{"compound": "Au4AgIn", "space_group": "C2/m, No. 12", "system": "+1.6% uniaxial strain along [001]", "method": "PET-OMAD-S (machine-learned potential)", "strain energy per atom [meV atom⁻¹]": 0.849, "σ (uniaxial, tension positive) [GPa]": 0.947}
{"compound": "Ba2Cu3AgO4", "space_group": "C2/m, No. 12", "system": "at 3 GPa", "method": "r²SCAN+rVV10", "calculated smallest valence-to-conduction band gap at the same k-point [eV]": 1.874}
{"compound": "La5AgS8", "space_group": "I-4", "method": "PET-OMat-S+D3(BJ) (machine-learned potential)", "atomic volume [Å3/atom]": 22.8}
{"compound": "CaAl2O4", "space_group": "Fd-3m", "method": "SevenNet-l3i5+D3(BJ) (machine-learned potential)", "formation enthalpy [eV atom⁻¹]": -3.01, "observed": "CaAl2O4 (P21/c): formation enthalpy = -2327 kJ/mol, or -3.445 eV/atom (298 K)"}